First-principles data

Task: estimate the HSE06 result for Mn (#166) (+2% (0001) biaxial strain, out-of-plane dimension fixed).
Answer: lowest ω_opt(Γ) (< 0 if imaginary) -46.12 cm⁻¹